Calculated properties

chlorine-terminated Ge(110) surface, reaction GeH4(g) + Cl* → GeH3* + HCl(g) (exchange with a surface group; the two bonds swap partners) at a surface Ge atom, in-plane supercell area 1.36 nm² by transition-state theory on r2SCAN+rVV10 (remark: not checked against measurements; includes the strain of a crowded layer) → log10 of the reaction rate per free site in s⁻¹ from the gas at 1 Torr and 300 °C -17.4, log10 of the reaction rate per free site in s⁻¹ from the gas at 1 Torr and 400 °C -14.4, log10 of the reaction rate per free site in s⁻¹ from the gas at 1 Torr and 500 °C -12.1, log10 of the surface reaction rate constant in s⁻¹, starting from the adsorbed state, at 300 °C -10.5, log10 of the surface reaction rate constant in s⁻¹, starting from the adsorbed state, at 400 °C -7.3
α-cristobalite SiO₂ (101) with silanol number αOH = 4.9 nm⁻² (single silanols), C atom (in C12H30HfN3; bonded to 2 H, N and C; one of 6 alike) of the adsorbed product of the step O-H* + Hf(NEt2)4 → O-Hf(NEt2)3* + HNEt2, surface coverage 0.61 nm⁻² by r2SCAN on r2SCAN+rVV10 geometries (remark: the product may have lower forms) → ground-state q_Bader(C) 0.36 e, QTAIM charge of C in the presence of the core hole, including the hole's charge -0.76 e, change in adsorbate Bader electron population from the ground state to the core-hole state (overestimates electron transfer) 0.08, peak-to-peak variation of the initial-state carbon 1s shift among like atoms 0.27 eV
wurtzite GaN doped with 16.7% Sb on the cation sites, zero external stress, random alloy modelled by one Ga₄₀Sb₈N₄₈ SQS by r2SCAN (remark: not checked against measurements; the gap is narrow, which makes responses unsure) → static dielectric constant perpendicular to c at fixed strain 18.34, static relative permittivity εr along c at constant strain 19.38
Si₂₇C₁₈O₄₅H₅₄ model of organosilicate glass (SiCOH) with a methyl-to-silicon ratio of 2:3, reaction Si-CH3 + H2 → Si-H + CH4 of one molecule with one Si-CH3 bond, single typical site: bond length 1.83 Å, Si under attack with 3 O and 1 C neighbors, departing C with 3 H and 1 Si neighbors and angles to the bond of 109°, 110° and 113° by PBE0-D3(BJ) on r2SCAN+rVV10 geometries (remark: the glass is a bond-switching model) → computed Γ-point band gap of the cell before the molecule is introduced 7.88 eV, computed reactant-state energy gap of the cell at the Gamma point (molecule alongside) 7.97 eV, computed band gap Eg at Γ for the transition structure 6.59 eV, computed Γ-point band gap of the product supercell 7.91 eV
Si(100)-(2×1), with one H on each dimer atom, reaction Si-H* + Hf(NEtMe)4 → Si-NEtMe* + HfH(NEtMe)3 (Hf(NEtMe)4 = tetrakis(ethylmethylamido)hafnium), 1.18 nm² cell by r2SCAN+rVV10 (remark: this method missed its lab check on barriers; a higher saddle may lie on the way; an unconfirmed saddle; crowded by its periodic images) → surface reaction barrier starting from the adsorbed state 1.01 eV, energy of the transition state with respect to the separated reactants 0.22 eV
OH-terminated amorphous Al₂O₃ (7.2 OH nm⁻²), bis(tert-butylimido)bis(dimethylamido)molybdenum adsorbed on a full inhibitor layer of ethanol (bound by EtOH + OH* → C2H5O* + H2O; 5.4 per nm²), in-plane cell area 1.11 nm² by transition-state theory on optB88-vdW//r2SCAN+rVV10 (remark: not checked against measurements; crowded by its periodic images; one patch of a glass that a learned potential made; the slab has a lower form; with estimated vibrations) → activation energy of non-dissociative desorption at 250 °C (Arrhenius) 1.09 eV, log10 of the molecular desorption rate constant in s⁻¹ at 150 °C 6.7, log10 of the molecular desorption rate constant in s⁻¹ at 250 °C 9.2, log10 of the molecular desorption rate constant in s⁻¹ at 350 °C 10.9
InGaZnO₄ (amorphous), O atom (neighbours Zn at 1.90 Å (which has 3 O), In at 2.05 Å (5 O), In at 2.23 Å (6 O); 2.97 Å from the defect) at an O vacancy (charge +1; the missing O was bonded to 1 Ga and 3 Zn; nearest metals Zn at 1.8 Å, Zn at 1.9 Å, Zn at 2.6 Å, Ga at 3.0 Å and In at 3.4 Å) by LAK on r2SCAN geometries (remark: not checked against measurements; a learned potential made the glass; this form is never the stable one in HSE06) → A_iso(¹⁷O) -50.3 MHz, ¹⁷O hyperfine principal value (smallest in magnitude) -35.1 MHz, principal ¹⁷O HFCC (middle in magnitude) -35.8 MHz, ¹⁷O hyperfine principal value (largest in magnitude) -80.2 MHz
the gas-phase dissociation MoMe(CO) → Mo(CO) + CH3 by ωB97M-V//ωB97X-D3(BJ) (remark: not checked against measurements) → BDE(0 K) 2.72 eV
4H-SiC in P63mc, Cu on C's site, 4H polytype, quasi-cubic (k) C site, charge +3, Cu relaxed off the site, no free-carrier scattering, averaged over directions by r2SCAN + T-matrix and Boltzmann transport (remark: this method missed its lab check on dopants that give free carriers; the defect's scattering is probably a little low; may not be converged in the phonon mesh; rough, as it's largely extrapolated to long waves) → phonon heat conductivity for 1 × 10²¹ defects per cubic centimeter at room temperature 52.5 W/mK
tetragonal Hf₀.₅Zr₀.₅O₂ (P42/nmc) whose cation sites are 3.12% Al and 3.12% Y and whose O sites are 1.56% vacant for charge compensation, zero external stress, random alloy modelled by one Hf₁₅Zr₁₅AlYO₆₃ SQS by LDA (remark: the same calculation in r2SCAN+rVV10 missed its lab check) → mean static dielectric constant at fixed strain 40.3, minimum principal static dielectric constant (clamped, constant strain) 20.8, intermediate principal static κ at fixed strain 48.0, largest principal low-frequency dielectric constant, clamped (fixed strain) 52.1
amorphous phase of HfSiO₄, reaction Hf-O + HCl → Hf-Cl + H-O of one molecule with one Hf-O bond, one typical site: 2.16 Å bond, attacked Hf with 7 O neighbors, leaving O with 1 Si and 2 Hf neighbors, angles to the bond 91° and 137° by r2SCAN+rVV10 (remark: a learned potential made the glass) → change in zero-point energy on forming the prereaction complex from the gas-phase molecule and the empty glass 0.07 eV
CH₂CCH(ads) → CHCCH(ads) + H(ads) on ε-TaN(10-11) (N termination) by harmonic transition-state theory on r2SCAN+rVV10//rev-vdW-DF2 (remark: the same calculation in rev-vdW-DF2 missed its lab check on barriers) → log10(k1/s⁻¹), forward step, T = 200 °C -3.9, log10(k1/s⁻¹), forward step, T = 300 °C -0.8, log10(k1/s⁻¹), forward step, T = 400 °C 1.4, log10 kb (s⁻¹ per site, unit coverages) at 300 °C 1.4
cubic Ir (iridium) in Fm-3m, no. 225, free-standing (110) slab, 0.68 nm thick,, slab of 5 atomic layers, ordered F adlayer (9.5 atoms/nm²) on the top surface, 300 K, transport along [1-10] by PBEsol + non-self-consistent spin-orbit coupling on rescaled r2SCAN geometries (remark: not checked against measurements; functionals differ widely on its moments) → ballistic Landauer conductance per width 12.1 G₀/nm, ballistic conductance per unit cross-sectional area 1.38 ×10¹⁵ S/m², ballistic conductance per unit area relative to bulk 0.710, bulk-normalized conductivity (CRTA, same τ as bulk) 0.427, ballistic conductance normalized to the clean-film value in the same crystallographic direction 1.02
gas-phase ion-pair formation e⁻ + TiCp2Cl → TiCp2⁺ + Cl⁻ + e⁻ by r2SCAN-D4//ωB97X-D3(BJ) (remark: not checked against measurements) → thermochemical threshold at 0 K 6.61 eV
N solute at the Σ11 (332)/[1-10] symmetrical tilt grain boundary of bcc Mo, one solute per 0.93 nm² of boundary area by PBEsol (remark: the same calculation in r2SCAN missed its lab check) → ΔE_seg for the lowest-energy segregation site, bulk Mo interstitial reference (negative = attractive) -2.26 eV
amorphous In-Ga-Zn-O (In:Ga:Zn = 10:1:1), O atom (neighbours In at 2.01 Å (which has 5 O), Ga at 2.04 Å (5 O), In at 2.12 Å (6 O), In at 2.20 Å (5 O)), non-defective cell, melt-quench realization 3, spectrum broadened by 1 eV, photon energies calibrated using the experimental ZnO peak by LAK with a full core hole on r2SCAN geometries (remark: such values missed their lab check; a learned potential made the glass) → onset energy of the oxygen K-edge NEXAFS spectrum at the 0.25 Mb level 531.88 eV, E_centroid (O K-edge XAS, 528–548 eV) 538.95 eV, X-ray absorption peak energy Ep (O K edge, 1st of 2 peaks) 533.2 eV, position of the 2nd of 2 oxygen K-edge absorption peaks 539.6 eV
L10 TiAl(111) with one adsorbed H atom per cell, A = 111 Å² per surface cell by r2SCAN → mean Ti-H bond length between added atoms and substrate 1.92 Å
Cu replacing Ru at the coincidence heterointerface of RuAl(110) and the N-terminated (111) face of TiN, 1.64 nm² of interface per solute atom, surface cell ratio 13:21, relative rotation 11.3°, residual TiN strain 1.7% / -1.2% by PBEsol (remark: the same calculation in r2SCAN missed its lab check; an idealized interface, with no sites tried inside the TiN) → Rice-Wang change in work of separation per solute atom, solute on the TiN fracture surface (negative if embrittling) 0.55 eV
monoclinic P21/c HfO₂ co-doped with La (6.25%) and Nb (6.25%) on the cation sublattice, zero external stress, random alloy modelled by one Hf₂₈La₂Nb₂O₆₄ SQS by r2SCAN+rVV10 (remark: not checked against measurements) → shortest edge length of the pseudo-cubic unit cell 5.124 Å, intermediate pseudocubic lattice constant 5.219 Å, longest edge of the pseudocubic cell 5.278 Å
rutile SnO2 in P42/mnm, Mn on Sn's site, in its lowest form at each charge by r2SCAN (remark: the supercell may bias an open shell's anisotropy; not checked against measurements) → lowest of the three principal elastic dipole components, charge +1, Fermi level pinned to the VBM (positive = lattice dilation) -13.5 eV, second-largest principal value of the elastic dipole tensor Pij at q = +1 with the Fermi level at the valence band edge (positive sign for expansion) -11.0 eV, P1 in the +1 charge state for EF = Ev (elastic dipole principal values ordered P1 ≥ P2 ≥ P3, positive for dilatation of the crystal) -9.2 eV
isolated neutral Cu–Sr atom pair, lowest state found, referenced to the free atoms by scalar-relativistic LDA (remark: not checked against measurements) → interaction energy ΔE_int at 1.2 Å 44.47 eV, interaction energy ΔE_int at 1.3 Å 28.06 eV, interaction energy ΔE_int at 1.4 Å 17.61 eV, interaction energy ΔE_int at 1.5 Å 10.99 eV, interaction energy ΔE_int at 1.6 Å 6.686 eV, interaction energy ΔE_int at 1.8 Å 1.974 eV
zinc-blende gallium phosphide in F-43m, no. 216, germanium replacing gallium, net charge +1 e by PBEsol → onsite force constant Φii of the germanium atom along any direction 12.5 eV/Å²
wurtzite gallium nitride in P6₃mc, no. 186, magnesium replacing gallium adjacent to interstitial fluorine, energetically preferred configuration in each charge state by DD-r2SCAN (remark: not checked against measurements) → (0/−) acceptor level above the valence band 1.25 eV, linear pressure coefficient of ε(0/-1) − E_VBM 0 meV/GPa, pressure coefficient of the (0/-1) transition level relative to the conduction band, as depth below the CBM 38 meV/GPa
cubic V (vanadium) in Im-3m, no. 229, single-crystalline, (001) top surface, I ∥ [100], specularity parameter p = 0 at all surfaces by r2SCAN + a Boltzmann size-effect model (remark: not checked against measurements; the mean free path is too short for Boltzmann transport to be reliable) → ρ(295 K) of a square wire, w = h = 5 nm 37.1 μΩ cm, ρ(295 K) of a square wire, w = h = 10 nm 33.1 μΩ cm, ρ(295 K) of a square wire, w = h = 20 nm 31.2 μΩ cm
interstitial H in amorphous In-Zn oxide (In:Zn = 2:1), mean over 4 sites with 1 In + 2 Zn around the hydroxyl's O, Fermi level at the conduction band minimum, against ½H2 by HSE06 (remark: a learned potential made the glass; not checked against measurements) → E_form, charge state +1 -1.29 eV
Be-doped zinc-blende Zn₀.₆₇Mg₀.₃₃O (16.7% of cations replaced), zero external stress, random alloy modelled by one Zn₂₄Mg₁₆Be₈O₄₈ SQS by PBEsol (remark: not checked against measurements) → unit-cell parameter a 4.426 Å
hexagonal MoSn₂ in P6₂22, no. 180, r²SCAN geometry by LAK + Boltzmann transport with a constant relaxation time (remark: the same calculation in r2SCAN missed its lab check on Hall coefficients for a constant mean free path; so anisotropic that a polycrystal's value can lie far from the mean) → ordinary RH at 295 K (H ∥ a, low-field limit, negative if electron-like) 14.9 ×10⁻¹⁰ m³/C, 295 K low-field ordinary Hall coefficient (B along c, electrons negative, holes positive) -9.45 ×10⁻¹⁰ m³/C, low-field ordinary Hall constant at 295 K, averaged over field directions (positive if hole-like) 6.75 ×10⁻¹⁰ m³/C
the gas-phase reaction Zr(NMe2)2(OiPr)2 → Zr(NMe2)2(OiPr) + OiPr by PBE0-D3(BJ) → Zr-L bond length in the reactant (L = leaving ligand, bound through O) 1.938 Å, total Wiberg-Mayer bond order to the leaving ligand 0.96, relaxed bond stiffness (inverse compliance) of the bond being cleaved 328 N/m, Bader charge of the leaving ligand in the reactant -0.66 e, vertical bond dissociation energy, electronic energy only 509 kJ/mol
amorphous In-Ga-Zn-O (In:Ga:Zn = 1:1:2), Zn atom (neighbours O at 1.90, 1.94, 1.94 and 2.02 Å; nearest metal Zn at 3.07 Å; 2.49 Å from the defect) at interstitial H (charge +1; as a hydroxyl; nearest metals Zn at 2.5 Å, Zn at 2.6 Å, Zn at 2.6 Å, Zn at 2.9 Å and Zn at 3.0 Å) by r2SCAN ΔSCF (remark: not checked against measurements; a learned potential made the glass; includes a lasting rearrangement of the glass; without the cell's charged background, about 0.2 eV higher per unit of positive charge) → zinc 2p core-level binding energy minus its mean value in the film without defects 0.18 eV
Y-substituted Pbca ZrO₂ (antipolar orthorhombic), Y/(all cations) = 6.25%, compensating O vacancy site fraction = 1.56%, film constrained in plane to the (001) net of the polar phase, biaxially strained by -1%, own lowest-energy orientation, alloy modeled by one Zr₃₀Y₂O₆₃ SQS by PBEsol (remark: not checked against measurements) → shortest edge length of the pseudo-cubic unit cell 5.015 Å, intermediate pseudocubic lattice constant 5.125 Å, longest edge of the pseudocubic cell 5.213 Å
one W adatom at the triangular-microfaceted B step of the Au(111) surface by PBEsol (remark: the same calculation in r2SCAN+rVV10 missed its lab check on barriers; it may sink or react before it hops) → terrace hopping barrier, upper terrace 0.137 eV
tetragonal Pt₁₁Zr₉ in I4/m, no. 87, r²SCAN geometry by LAK → ρ₀λ product along a (constant mean free path approximation) 26.0 ×10⁻¹⁶ Ω m², resistivity–mean free path product for transport along c, constant-λ approximation 19.8 ×10⁻¹⁶ Ω m², resistivity-mean free path product ρλ in the constant-λ approximation (from the orientationally averaged conductivity) 23.5 ×10⁻¹⁶ Ω m²